{"formula": "CdI2-type rhodium ditelluride", "xc": "r²SCAN+rVV10", "near-Fermi-level density of states (DOS, window half-width ≈ 0.2 eV) [states/eV per atom]": 0.520, "Fermi velocity averaged over the Fermi surface [10⁵ m/s]": 6.399}